crystal; system; functional; remark; coverage-induced change in adsorption energy from the clean surface (positive if weaker) [eV]
CO2 adsorbed on Ru(10-15) precovered with 8.9 O per nm²; 1.35 nm² cell; r2SCAN+rVV10//rev-vdW-DF2; "the same calculation in rev-vdW-DF2 missed its lab check on clean surfaces; the search may have missed a lower arrangement of the layer; it binds differently on the clean surface"; 0.98
MoO2Cl2 adsorbed on Mo(110) with an B precoverage of 23.2 nm⁻²; cell cross-section 1.12 nm^2; r2SCAN+rVV10//rev-vdW-DF2; "the same calculation in rev-vdW-DF2 missed its lab check on clean surfaces; it may split as it lands"; 3.66
O2 adsorbed on Rh(111) with an Cl precoverage of 4.0 nm⁻²; cell cross-section 1.01 nm^2; RPBE//rev-vdW-DF2; "the same calculation in rev-vdW-DF2 missed its lab check on clean surfaces; an adsorbed state may be short-lived"; 0.20
adsorbed atomic H on Co/Si-terminated, (100)-oriented CoSi predosed with Si to a coverage of 12.8 × 10¹⁴ adatoms/cm²; cell cross-section 1.56 nm^2; r2SCAN+rVV10//rev-vdW-DF2; "the same calculation in rev-vdW-DF2 missed its lab check on clean surfaces; the slab's lower magnetic state isn't used; the clean surface's cell may differ in width"; -0.36
Ni(Me-amd)2 adsorbed on Al/Ni-terminated NiAl(110) precovered with 4.9 CN per nm²; 1.64 nm² cell, Me-amd: N,N'-dimethylacetamidinate; optB88-vdW//rev-vdW-DF2; "the same calculation in rev-vdW-DF2 missed its lab check on clean surfaces; it binds differently on the clean surface"; 0.13
Al(CH3)3 adsorbed on Al-terminated θ-CuAl2(001) precovered with 2.2 acac per nm²; 1.83 nm² cell, acac: acetylacetonate; r2SCAN+rVV10//rev-vdW-DF2; "the same calculation in rev-vdW-DF2 missed its lab check on clean surfaces; the layer has a lower arrangement that the search missed; the clean surface's cell may differ in width; it binds differently on the clean surface"; 0.64
Co(EtCp) adsorbed on Si-terminated CoSi2(111) precovered with 16.1 Si per nm²; cell cross-section 1.49 nm^2; r2SCAN+rVV10//rev-vdW-DF2; "the same calculation in rev-vdW-DF2 missed its lab check on clean surfaces; the clean surface's cell may differ in width"; 0.35
adsorbed SiH2Cl on tetragonal MoSi2(112) (Si termination, 14.5 F/nm² preadsorbed); cell cross-section 1.24 nm^2; r2SCAN+rVV10//rev-vdW-DF2; "the same calculation in rev-vdW-DF2 missed its lab check on clean surfaces; the surface itself rearranges; the layer rearranges into a higher form than its reference, and a lower one may exist; an adsorbed state may be short-lived; the layer has a lower arrangement that the search missed; may include a further rebuilding of the surface"; 0.67